Ge₃Si₃C₄ [R3m, no. 160], at 2 GPa by r2SCAN+rVV10 => DOS within ~0.2 eV of EF 0.198 states/eV per atom
CoPtNi2Si4 [Pm], -2% uniaxial strain along [100] by GFN1-xTB (tight binding) (remark: doubtful: it relaxed to a cell whose proportions differ from the given one's by over 8%) => E_strained − E_unstrained 2.068 meV per atom, uniaxial stress (tension positive) -2.402 GPa
BaSrSn2Br12 [R-3m] by SevenNet-0 (machine-learned potential) (remark: doubtful: it relaxed to a cell whose proportions differ from the given one's by over 8%) => mean atomic volume 48.7 Å3/atom
S [P3₂21, no. 154], ε_biax = +4.5% in the (112̄0) plane, all other strains zero by evGW@r2SCAN => computed minimum vertical band gap 4.435 eV
YLaK₂O₄ [P2/m, no. 10] by SCAN+rVV10 => heat of formation -3.05 eV atom⁻¹
Al₃In₄N₂P₅ [R3m, no. 160] by GFN1-xTB (tight binding) => mean atomic volume 21.6 Å3/atom
Mn2Fe2Ni3 [R3m], at 15 GPa by PET-OMat-S (machine-learned potential) => mean atomic volume 10.0 Å3/atom
MnTiHfSr₃O₉ [P3m1, no. 156] by MACE-MPA-0 (machine-learned potential) => bulk modulus 149 GPa
Mg2CdS2Te [Cmc21] by GLLB-SC => electron band mass 0.26 m_e
GaPdTa₆ [Pm3̄, no. 200] by PET-OMat-S (machine-learned potential) => heat of formation -0.14 eV atom⁻¹
Ga₄CdO₇ [C2/c, no. 15] by r2SCAN => mean atomic volume 13.4 Å3/atom
Y2HfIr3 [P4/mmm] by PET-MAD-S 1.6 (machine-learned potential) => wavenumber of the lowest-lying optical phonon at the Brillouin zone centre (negative if imaginary) 49.58 cm⁻¹